With HSE06 on r2SCAN+rVV10 geometries, we obtain for Ca+Ti co-substituted Al₀.₆₇Sc₀.₃₃N in the zinc blende structure (cation site fractions: Ca 4.17%, Ti 4.17%) (no applied stress, one SQS realization with cell contents Al₂₈Sc₁₆Ti₂Ca₂N₄₈) (remark: not checked against measurements) an energy relative to the wurtzite phase of 122.8 meV per formula unit.
Calculations on Zn₀.₆₇Mg₀.₃₃O:Na (layered hexagonal, planarity enforced, Na = 8.33% of cations, compensating V_O = 4.17% of O sites) (no applied stress, one SQS realization with cell contents Zn₂₈Mg₁₆Na₄O₄₆) with r2SCAN meta-GGA (remark: not checked against measurements) yield an energy relative to the wurtzite phase of 45.2 meV per formula unit.
Calculations on layered hexagonal (held flat) AlN with Mg on 12.5% of the cation sites and Zr on 12.5% of the cation sites, with the dopants filling whole columns along c (Al₃₆Mg₆Zr₆N₄₈ supercell, zero stress) with DFT (PBEsol) (remark: not checked against measurements) yield an energy relative to the wurtzite phase of 119.9 meV per formula unit.
With HSE06 on r2SCAN+rVV10 geometries, we obtain for Be+Si co-substituted AlN in the zinc blende structure (cation site fractions: Be 16.7%, Si 16.7%) (no applied stress, one SQS realization with cell contents Al₃₂Be₈Si₈N₄₈) (remark: not checked against measurements) an energy relative to the wurtzite phase of 13.9 meV per formula unit.
With DFT-LDA, we obtain for Sc-doped rocksalt ZnO with Sc on 12.5% of cation sites and charge-compensating cation vacancies on 6.25% (no applied stress, one SQS realization with cell contents Zn₃₉Sc₆O₄₈) (remark: the same calculation in r2SCAN+rVV10 missed its lab check) an energy relative to the wurtzite phase of 52.2 meV per formula unit.
Calculations on lithium and silicon co-doped GaN, rocksalt phase, at 2.08% and 4.17% of the cation sites, respectively (no applied stress, one SQS realization with cell contents Ga₄₅Si₂LiN₄₈) with DFT (PBEsol) (remark: the same calculation in r2SCAN+rVV10 missed its lab check) yield an energy relative to the wurtzite phase of 811.4 meV per formula unit.
Calculations on Li+Hf co-substituted AlN in the zinc blende structure (cation site fractions: Li 12.5%, Hf 25%) (no applied stress, one SQS realization with cell contents Al₃₀Hf₁₂Li₆N₄₈) with r2SCAN+rVV10 (remark: not checked against measurements) yield an energy relative to the wurtzite phase of 150.9 meV per formula unit.
With DFT (PBEsol), we obtain for planar-constrained hexagonal h-GaN with 12.5% of the cations replaced by Zn and 12.5% by Sn (no applied stress, one SQS realization with cell contents Ga₃₆Zn₆Sn₆N₄₈) (remark: not checked against measurements) an energy relative to the wurtzite phase of 383.3 meV per formula unit.
Calculations on rock salt Al0.67Sc0.33N with Ca on 2.08% of the cation sites and Ti on 2.08% of the cation sites (stress-free, one quasi-random Al30Sc16TiCaN48 cell) with r2SCAN meta-GGA (remark: the same calculation in r2SCAN+rVV10 missed its lab check) yield an energy relative to the wurtzite phase of 148.4 meV per formula unit.
With DFT-LDA, we obtain for rock salt AlN with In on 4.17% of the cation sites and Gd on 4.17% of the cation sites (stress-free, one quasi-random Al44In2Gd2N48 cell) (remark: the same calculation in r2SCAN+rVV10 missed its lab check) an energy relative to the wurtzite phase of 284.8 meV per formula unit.
Calculations on planar-constrained layered-hexagonal Zn₀.₆₇Mg₀.₃₃O:Se (Se on 8.33% of anion sites) (no applied stress, one SQS realization with cell contents Zn₃₂Mg₁₆O₄₄Se₄) with HSE06 on r2SCAN+rVV10 geometries (remark: not checked against measurements) yield an energy relative to the wurtzite phase of 125.8 meV per formula unit.
Calculations on zinc and tin co-doped AlN, rocksalt phase, at 8.33% and 8.33% of the cation sites, respectively (no applied stress, one SQS realization with cell contents Al₄₀Zn₄Sn₄N₄₈) with DFT (PBEsol) (remark: the same calculation in r2SCAN+rVV10 missed its lab check) yield an energy relative to the wurtzite phase of 304.2 meV per formula unit.
Calculations on layered hexagonal (held flat) Al0.67Sc0.33N with Ca on 4.17% of the cation sites and Hf on 4.17% of the cation sites (stress-free, one quasi-random Al28Sc16Hf2Ca2N48 cell) with r2SCAN+rVV10 (remark: not checked against measurements) yield an energy relative to the wurtzite phase of 56.9 meV per formula unit.
Calculations on planar-constrained hexagonal h-AlN with 8.33% of the cations replaced by Sr and 8.33% by Ti (no applied stress, one SQS realization with cell contents Al₄₀Sr₄Ti₄N₄₈) with DFT (PBEsol) (remark: not checked against measurements) yield an energy relative to the wurtzite phase of 215.2 meV per formula unit.
Calculations on lithium and phosphorus co-doped GaN, rocksalt phase, at 8.33% and 8.33% of the cation sites, respectively (no applied stress, one SQS realization with cell contents Ga₄₀Li₄P₄N₄₈) with DFT-LDA (remark: the same calculation in r2SCAN+rVV10 missed its lab check) yield an energy relative to the wurtzite phase of 620.9 meV per formula unit.
Calculations on zinc and germanium co-doped AlN, rocksalt phase, at 25% and 25% of the cation sites, respectively (no applied stress, one SQS realization with cell contents Al₂₄Zn₁₂Ge₁₂N₄₈) with DFT-LDA (remark: the same calculation in r2SCAN+rVV10 missed its lab check) yield an energy relative to the wurtzite phase of 483.3 meV per formula unit.